Simulation summary

Formula  Space group  Case  Functional  Migration energy for three-dimensional diffusion [eV]
cotunnite (lead(II) chloride)  Pnma  Cl diffusing interstitially, ion charge: -1, path: the easiest that leads in all three directions  r2SCAN+rVV10 on a learned potential's paths  0.33
GaAlP2  P-4m2  Al diffusing interstitially, ion charge: 3, path: the easiest that leads in all three directions  r2SCAN on a learned potential's paths  1.37
Ir2S3  Pbcn  Ir migration by the vacancy mechanism, charge: 3, path: the easiest that leads in all three directions  r2SCAN on a learned potential's paths  3.50
Ba2InAlO5  P63/mmc  O migration by the vacancy mechanism, charge: -2, path: the easiest that leads in all three directions  r2SCAN on a learned potential's paths  3.33